compound; space group; system; method; result
C4H14Br2CoN2O6; P21/c, No. 14; -; PBEsol; bulk modulus B 13 GPa
Co2WSi3; P-4m2, No. 115; +1.6% biaxial strain in the (001) plane, other dimensions held; HSE06; "mean nearest-neighbour distance 2.365 Å; shortest Si–neighbor distance in the first coordination shell 2.357 Å; distance from Si to its farthest first-shell neighbor 2.379 Å"
CsNiO2; Cmcm; spins alternating (010) planes; PBEsol; computed VBM–CBM gap 0.00 eV
NiAs-type NbS; P63/mmc, No. 194; -; MVS; "D(E) averaged from about 0.2 eV below to about 0.2 eV above EF 0.647 states/eV per atom; average Fermi velocity 5.599 10⁵ m/s"